| crystal | symmetry | theory | DOS within ~0.2 eV of E_F [states/eV per atom] | average v_F [10⁵ m/s] |
|---|---|---|---|---|
| CuAuSn | F-43m | TM | 0.347 | 11.95 |